{"compound": "tetragonal BaCu2O2", "space_group": "I41/amd", "system": "Rh at the Cu position, 1 in every 12 substituted", "method": "HSE06", "theoretical E_LUMO − E_HOMO [eV]": 1.485, "net magnetic moment of the simulation cell (spin only) [μB]": 2, "max. atomic spin moment ms [μB]": 1.303}
{"compound": "bixbyite indium oxide", "space_group": "Ia-3", "system": "Ag at the In position (site 1 of 2), 1 in every 16 substituted", "method": "PBEsol", "theoretical E_LUMO − E_HOMO [eV]": 0.458}
{"compound": "KH2PO4", "space_group": "Fdd2", "system": "Ge substituting for P, 1 in 4", "method": "DD-RSH-CAM", "theoretical E_LUMO − E_HOMO [eV]": 6.258, "net magnetic moment of the simulation cell (spin only) [μB]": 1, "max. atomic spin moment ms [μB]": 0.460}
{"compound": "double perovskite strontium aluminum niobate", "system": "Cr at the Nb position, 1 in every 4 substituted", "method": "PBEsol+SOC", "theoretical E_LUMO − E_HOMO [eV]": 0.000}
{"compound": "Ga2AsSb", "space_group": "P1", "system": "neutral Sb vacancy (site 4 of 4), 48-atom cell", "method": "r2SCAN+D3(BJ)", "theoretical E_LUMO − E_HOMO [eV]": 0.000}
{"compound": "Ga2AlAsSb2", "space_group": "Pm", "system": "Sn substituting for Ga (site 3 of 4), 1 in 8", "method": "optB88-vdW", "theoretical E_LUMO − E_HOMO [eV]": 0.000}
{"compound": "HfSnSe4", "space_group": "P-3m1", "system": "As substituting for Se (next to 3 Sn), 1 in 16", "method": "HSE06", "theoretical E_LUMO − E_HOMO [eV]": 0.000}
{"compound": "Cu2InAlTe4", "space_group": "I-4", "system": "Ge substituting for In, 1 in 5", "method": "LDA", "theoretical E_LUMO − E_HOMO [eV]": 0.000}
{"compound": "rhombohedral ordered In0.875Al0.125As", "space_group": "R3m", "system": "neutral missing As atom (site 7 of 8), 48 atoms per supercell", "method": "HSEsol", "theoretical E_LUMO − E_HOMO [eV]": 0.000, "max. atomic spin moment ms [μB]": 0.084}
{"compound": "orthorhombic Si7Sn5", "space_group": "Pmm2", "system": "As at the Si position (site 3 of 7), 1 in every 14 substituted", "method": "LDA", "theoretical E_LUMO − E_HOMO [eV]": 0.000}
{"compound": "Rb2K4SbBi", "space_group": "P-6m2", "system": "Sr substituting for Rb (next to 3 Bi and 6 K), 25% Sr", "method": "HSE03", "remark": "doubtful: the moment doesn't fit the electron count, so bands are partly filled on this k-mesh", "theoretical E_LUMO − E_HOMO [eV]": 0.000, "net magnetic moment of the simulation cell (spin only) [μB]": 0.778, "max. atomic spin moment ms [μB]": 0.066}
{"compound": "tetragonal ordered In0.75Ga0.25As", "space_group": "P-4m2", "system": "Sn at the In position (site 3 of 3), 1 in every 12 substituted", "method": "r2SCAN", "theoretical E_LUMO − E_HOMO [eV]": 0.000}
{"compound": "SnGe4O9", "space_group": "C2", "system": "neutral Cu interstitial, 28-atom cell", "method": "DD-r2SCANH", "theoretical E_LUMO − E_HOMO [eV]": 1.917, "net magnetic moment of the simulation cell (spin only) [μB]": 1, "max. atomic spin moment ms [μB]": 0.158}
{"compound": "tetragonal AlGa2InSb4", "space_group": "I-42m", "method": "PBEsol", "theoretical E_LUMO − E_HOMO [eV]": 0.129}
{"compound": "orthorhombic BaMnF4 (barium manganese fluoride)", "space_group": "Cmc21", "system": "Fe at the Mn position, 1 in every 4 substituted", "method": "PBEsol", "remark": "not the ground state", "theoretical E_LUMO − E_HOMO [eV]": 0.312}
{"compound": "InGa4AlSb6", "space_group": "Pm", "system": "neutral Ga vacancy (site 3 of 4), 24-atom cell", "method": "vdW-DF", "theoretical E_LUMO − E_HOMO [eV]": 0.000}